First-principles data

Q: What does HSE06 on r²SCAN geometries give for an O atom (bonded to 1 Ga and 3 Zn at 1.89 to 2.07 Å) in amorphous InGaZnO_x (In/Ga/Zn molar ratio 1/1/2) (defect-free, melt-quenched sample 1) (remark: such values missed their lab check; a learned potential made the glass)?
A: The quadrupole coupling C_Q of ¹⁷O is -3.19 MHz.

Q: What does DD-RSH-CAM give for As in an interstitial position (As_i) in ceria (ceric oxide) (Fm-3m, No. 225) (remark: a lower state may be missing; this method missed its lab check on levels)?
A: The emission width at 300 K (hole capture at charge +2) is 0.67 eV.

Q: What does r²SCAN-D4//ωB97X-D3(BJ) give for electron ionization of gaseous SiCl2(NH3) with neutral loss of SiCl2 to leave NH3⁺ and 2 free electrons (remark: not checked against measurements)?
A: The thermochemical threshold energy at 0 K is 10.84 eV.

Q: What does LDA on r²SCAN+rVV10 geometries give for substitutional Mg on the Ti site at the 180° domain wall lying in the (100) plane of tetragonal PbTiO3 (a, b lattice-matched to SrTiO3, defect charge -2 e, position (0.5, 0.5, 0.5) in fractions of the non-polar parent unit cell, 1 defect/65 Å² of domain wall, wall constrained to stay flat while moving) (remark: not checked against measurements; may not be converged with the cell's length)?
A: The barrier for the same area of wall without the defect is 0.360 eV.

Task: estimate the HSE06 (partly with r²SCAN force constants) + T-matrix and Boltzmann transport result for F in an interstitial position (F_i) in diamond (carbon) (neutral charge state, 1 unpaired electron, defect concentration 1 × 10²⁰ cm⁻³) (remark: the same calculation in r2SCAN missed its lab check; leaves out scattering by the defect's spin or reorientation; from a small supercell, whose images affect the defect strongly; rough, as an atom is too loosely held to be harmonic).
Answer: lattice thermal conductivity at 300 K (free paths limited by boundaries to 20 nm) 68.9 W/(m K), lattice thermal conductivity at 300 K (free paths limited by boundaries to 100 nm) 219 W/(m K) and lattice thermal conductivity at 300 K (free paths limited by boundaries to 1000 nm) 560 W/(m K)

Q: What does transition-state theory on optB88-vdW//r²SCAN+rVV10 give for dichlorobis(cyclopentadienyl)hafnium adsorbed on a full inhibitor layer of acetic acid (bound by AcOH + NH2* → C2H3O2* + NH3; 4.3 per nm²) on amorphous Si3N4 with surface densities of 4.3 NH2 and 4.3 NH per nm² (1.16 nm² supercell) (remark: not checked against measurements; one patch of a glass that a learned potential made; the slab has a lower form; with estimated vibrations)?
A: The Arrhenius activation energy of molecular desorption (250 °C) is 1.01 eV, the log10 of the rate constant of molecular desorption in s⁻¹ (150 °C) is 5.6, the log10 of the rate constant of molecular desorption in s⁻¹ (250 °C) is 7.9 and the log10 of the rate constant of molecular desorption in s⁻¹ (350 °C) is 9.5.

Q: What does HSE06 on r²SCAN geometries give for an In atom (neighbours O at 2.12, 2.16, 2.16, 2.19, 2.29 and 2.39 Å; nearest metal Ga at 3.13 Å; 2.61 Å from the defect) at interstitial H (charge +1; as a hydroxyl; nearest metals In at 2.4 Å, In at 2.6 Å, In at 2.7 Å, In at 2.7 Å and Ga at 2.9 Å) in amorphous InGaO_x (In/Ga = 2/1) (remark: such values missed their lab check, which had only other elements; a learned potential made the glass)?
A: The quadrupole coupling C_Q of ¹¹⁵In is 244 MHz and the field-gradient asymmetry η is 0.52.

Task: estimate the a mean-field microkinetic model on RPBE//rev-vdW-DF2 (worse than guessing on published processes) result for thermal Ru ALD on Ru(0001) using CpRu(CO)2Me and (CH3)3CNH2 (doses: 10 Pa for 2 s then 100 Pa for 10 s, with 5 s purges) (remark: this model missed its lab check; the model has no sink for the precursor's carbon, so any that stays limits growth; no growth of Ru, with solid C favoured; that may be false, as this functional puts deposition too far uphill; not yet steady).
Answer: net Ru growth per cycle (100 °C) 0.011 atoms/nm²

Task: estimate the DFT-HSE06 result for Cu in an interstitial position (Cu_i) in hafnium(IV) oxide (HfO2) (Pca21, No. 29) (remark: a lower state may be missing; the carriers may be the host's own; this method missed its lab check on levels).
Answer: emission width at 300 K (electron capture at charge +2) 0.75 eV

Q: What does scalar-relativistic PBE0 give for an isolated pair of neutral Rb and Xe atoms (lowest electronic state found, classical scattering by the repulsive part of the potential, by centre-of-mass energy) (remark: not checked against measurements)?
A: The momentum-transfer cross section (at 100 eV) is 6.18 Å², the momentum-transfer cross section (at 300 eV) is 3.60 Å², the momentum-transfer cross section (at 1000 eV) is 1.89 Å² and the momentum-transfer cross section (at 3000 eV) is 0.990 Å².

Q: What does DFT-PBEsol give for Mn at the Σ3 (111)[1-10] symmetric tilt grain boundary in bcc Mo (substituting for Mo, 5.82 solute atoms per nm²) (remark: the functionals differ on the solute's moment)?
A: The magnetic moment of the Mn solute is 0.00 μB.

Task: estimate the a collision-limit estimate on CCSD(T)//PBE0-D3(BJ) result for the gas-phase reaction LaPhCl2 → LaCl2 + Ph (remark: not checked against measurements).
Answer: log10 of an upper bound on the high-pressure rate constant in s⁻¹ (200 °C) -18.0, log10 of an upper bound on the high-pressure rate constant in s⁻¹ (300 °C) -11.6 and log10 of an upper bound on the high-pressure rate constant in s⁻¹ (400 °C) -7.1

Q: What does r²SCAN+rVV10 give for a slab model of the tetragonal Hf0.5Zr0.5O2 (110) surface (P42/nmc, free-standing, 6 cation layers) (indices based on a 3.6 × 3.6 × 5.2 Å unit cell, layered Hf/Zr ordering, 1 adsorbed H2O per face, 26 Å² surface cell) (remark: not checked against measurements; it may have no barrier to the lower form; only metastable)?
A: The polar displacement of the cations relative to the anions in the film's middle (in-plane magnitude) is 0.026 Å and the polar displacement of the cations relative to the anions in the film's middle (out-of-plane magnitude) is 0.000 Å.

Q: What does DFT-r2SCAN give for L1₂-ordered Pt3Ag (remark: not checked against measurements)?
A: The electron-phonon coupling constant λ is 0.423, the transport electron-phonon coupling constant λ_tr is 0.390 and the logarithmic average phonon energy ω_log is 10.9 meV.

Q: What does DFT-r2SCAN give for a Ga atom (bonded to 4 O; 3.78 Å from the defect) at interstitial H (charge +1; as a hydroxyl; nearest metals In at 2.6 Å, Zn at 2.7 Å, Zn at 2.7 Å, Zn at 2.7 Å and Ga at 3.3 Å) in InGaZnO4 (amorphous, low density, 5.24 g/cm³) (remark: not checked against measurements; a learned potential made the glass; without the cell's charged background, about 0.2 eV higher per unit of positive charge; with the core hole its sign may differ)?
A: The initial-state Ga 1s binding-energy shift (relative to its element's mean in the defect-free film) is -0.01 eV and the initial-state Ga 1s binding-energy shift (relative to the same atom without the defect) is 0.01 eV.

Task: estimate the DFT (LDA) result for Sm-doped monoclinic HfO2 (P21/c) with Sm on 6.25% of cation sites and charge-compensating vacancies on 1.56% of O sites (zero pressure, one Hf30Sm2O63 SQS).
Answer: mean static permittivity (at fixed strain) 17.3, lowest principal static permittivity (at fixed strain) 14.5, middle principal static permittivity (at fixed strain) 17.8 and highest principal static permittivity (at fixed strain) 19.6

Task: estimate the rev-vdW-DF2 result for Mo substituting for one Sc atom at a depth of 2.6 Å in Sc-terminated ScSi(010) (axes c < a < b) (remark: this method missed its lab check on pure metals; run without spin, though it may be magnetic; reference state: run without spin, though it may be magnetic).
Answer: segregation energy (from the like site 4.8 Å deep, negative if this site is favored) 0.16 eV

Task: estimate the r²SCAN-D4/SMD//B3LYP-D4 result for aqueous-phase scission of the silicon–germanium bond in SiHF2-GeH3 (a molecular model for SiGe) by the F⁻ ion (3 added explicit waters, c(etchant) = 1 mol/L, along the associative path) (remark: this method missed its lab check; the change with temperature is unreliable; ωB97M-V's barriers for Ge and SiGe are far above those from measured etch rates).
Answer: log10 of the Eyring rate per bond in s⁻¹ (80 °C, 1 mol/L of etchant) 5.5

Q: What does r²SCAN ΔSCF give for a Cl–H defect pair (Cl_O–H_i) in alpha-aluminum(III) oxide (charge +2, atom: Al with 5 O at 1.81 to 2.02 Å and 1 Cl at 2.13 Å, 2.1 Å from the defect) (remark: such values missed their lab check, which had only other elements)?
A: The core-level Al 2p binding-energy shift (relative to the perfect crystal) is 0.65 eV, the initial-state part of the Al 2p shift (relative to the perfect crystal) is 0.74 eV and the final-state (screening) part of the Al 2p shift (relative to the perfect crystal) is -0.09 eV.

Q: What does optB86b-vdW on r²SCAN geometries give for Ge solute in tantalum(IV) carbide (TaC) (Fm-3m, No. 225) (element-rich limits at μ_i = μ_i(pure element) or where a vacancy formation energy reaches zero, other compounds neglected) (remark: the same calculation in r2SCAN missed its lab check)?
A: The equilibrium activation energy of diffusion by C vacancies, from its most stable site (Ta-rich) is 3.65 eV and the equilibrium activation energy of diffusion by C vacancies, from its most stable site (C-rich) is 5.43 eV.

Task: estimate the LC-ωPBE-D3(BJ)/SMD//B3LYP-D4 result for the reaction of SiH3-NHSiH3 (H-rich nitride or polysilazane model cluster) with liquid water to break the Si–N bond (3 additional explicit water molecules, pure water, associative mechanism) (remark: this method missed its lab check; a structure keeps a stray imaginary mode).
Answer: Gibbs energy of the third transition state relative to the separated reactants (Si-N breaks and Si-O breaks, 25 °C) 89.3 kJ/mol

Q: What does r²SCAN+rVV10 give for polar orthorhombic (Pca21) Hf0.5Zr0.5O2 with Sr on 3.12% of the cation sites and compensating vacancies on 1.56% of the O sites ((111) film, -1% biaxial strain, one Zr16Hf15SrO63 SQS) (remark: not checked against measurements)?
A: The mean static permittivity (at fixed strain) is 22.5, the static permittivity normal to the film (at fixed strain) is 23.4, the mean optical permittivity is 4.85, the static permittivity along the long axis a (at fixed strain) is 19.7, the static permittivity along b (at fixed strain) is 23.5 and the static permittivity along the polar axis c (at fixed strain) is 24.3.

Task: estimate the r²SCAN + SOC + Boltzmann transport with a constant relaxation time result for YNiAl4 (Cmcm, No. 63) (DFT-r2SCAN optimised structure, a_0 < c_0 < b_0) (remark: the same calculation in r2SCAN missed its lab check on Hall coefficients for a constant mean free path; so anisotropic that a polycrystal's value can lie far from the mean).
Answer: ordinary weak-field Hall coefficient at 295 K (negative if electron-like) (field along a) 2.99 ×10⁻¹⁰ m³/C, ordinary weak-field Hall coefficient at 295 K (negative if electron-like) (field along b) 0.457 ×10⁻¹⁰ m³/C, ordinary weak-field Hall coefficient at 295 K (negative if electron-like) (field along c) 1.08 ×10⁻¹⁰ m³/C and ordinary weak-field Hall coefficient at 295 K (negative if electron-like) (averaged over directions) 1.51 ×10⁻¹⁰ m³/C

Q: What does r²SCAN+rVV10 give for a pseudomorphic rhodium film two atomic layers thick on (111)-oriented copper (remark: the slab's magnetism may be an artefact; the added element's arrangement is assumed)?
A: The work function is 5.29 eV.

Q: What does ωB97X-D3(BJ) give for gaseous Zr(OtBu)⁻ (triplet, anion of: (tert-butoxo)zirconium)?
A: The Hirshfeld charge on the Zr atom is -0.63 e, the Hirshfeld charge on the tert-butoxo ligand is -0.37 e, the Hirshfeld spin population on the Zr atom is 1.96 and the Hirshfeld spin population on the tert-butoxo ligand is 0.04.

Task: estimate the harmonic transition-state theory on RPBE//rev-vdW-DF2 result for Ti(NH2)I2(ads) → Ti(NH2)I(ads) + I(ads) on TiN(100) with mixed N/Ti termination.
Answer: log10 of the forward rate constant in s⁻¹ (200 °C) 6.4, log10 of the forward rate constant in s⁻¹ (300 °C) 7.5, log10 of the forward rate constant in s⁻¹ (400 °C) 8.2 and log10 of the backward rate constant in s⁻¹ (300 °C, per site at unit coverages) 11.1

Task: estimate the scalar-relativistic r²SCAN result for the isolated neutral Kr–I diatomic system (energies in the center-of-mass system, classical scattering by the repulsive branch of the lowest state identified) (remark: not checked against measurements).
Answer: momentum-transfer cross section (at 100 eV) 5.68 Å², momentum-transfer cross section (at 300 eV) 3.43 Å², momentum-transfer cross section (at 1000 eV) 1.85 Å² and momentum-transfer cross section (at 3000 eV) 0.964 Å²

Task: estimate the ωB97X-V result for the gas-phase oxidative addition MoCp(CO)(NO) + NH3 → MoH(NH2)Cp(CO)(NO).
Answer: Hirshfeld charge on the Mo in the first reactant 0.43 e

Task: estimate the ωB97M-V//PBE0-D3(BJ) result for gaseous RhCp(chd) (chd: 1,3-cyclohexadiene).
Answer: ground-state spin multiplicity 1

Q: What does HSE06 on r²SCAN geometries give for an O atom (neighbours Ga at 1.82 Å (which has 4 O), Ga at 1.83 Å (3 O), Zn at 2.19 Å (4 O); 1.87 Å from the defect) at an O vacancy holding one H (charge 0; as H on metal; the missing O was bonded to 1 Ga and 2 Zn; nearest metals Zn at 1.5 Å, Zn at 2.1 Å, Ga at 2.7 Å, Ga at 3.0 Å and Ga at 3.4 Å) in amorphous GaZnO_x (Ga/Zn = 1/1) (remark: a learned potential made the glass; this form is never the stable one in HSE06)?
A: The net s spin on the atom (in its PAW sphere) is 0.005 electrons and the net p spin on the atom (in its PAW sphere) is 0.061 electrons.

Q: What does B2GP-PLYP-D3(BJ)//ωB97X-D3(BJ) give for the gas-phase dissociative electron attachment e⁻ + SiEt(NMe2)3 → Si(NMe2)3 + C2H5⁻ (remark: not checked against measurements)?
A: The thermochemical threshold energy at 0 K is 4.01 eV.

Task: estimate the DFT-PBEsol result for a (001) superlattice of perovskite SrTiO3 and BaZrO3 (2 and 2 cation planes in turn, stress-free, space group Pc, pseudocubic axes a ≤ b) (remark: not checked against measurements; omits the quantum motion that keeps real SrTiO3 non-polar).
Answer: mean polar displacement of Ti along a 0.162 Å, mean polar displacement of Ti along b 0.162 Å and mean polar displacement of Ti along c 0.045 Å